- amorphous InGaZnO$_{4}$, O atom (of a hydroxyl; neighbours Ga at 1.95 Å (which has 4 O), In at 2.31 Å (5 O), In at 2.37 Å (5 O); H at 0.983 Å; 0.98 Å from the defect) at interstitial H (charge +1; as a hydroxyl; nearest metals Ga at 2.4 Å, Ga at 2.6 Å, In at 2.7 Å, In at 2.8 Å and In at 2.8 Å): r²SCAN ΔSCF (remark: a learned potential made the glass; without the cell's charged background, about 0.2 eV higher per unit of positive charge) ΔBE(O 1s) relative to the O mean in the defect-free film 1.93 eV
- BCl$_{3}$/α-cristobalite SiO$_{2}$(101), single-silanol density 4.9 nm⁻², undissociated, 0.61 molecules/nm²: HSE06-D3//r²SCAN+rVV10 (remark: the same calculation in r2SCAN+rVV10 missed its lab check) binding energy to the surface (negative if bound) -0.74 eV